formula  functional  surface energy per unit area [J m-2]
antiperovskite La3InO(221) surface  r2SCAN+rVV10  1.22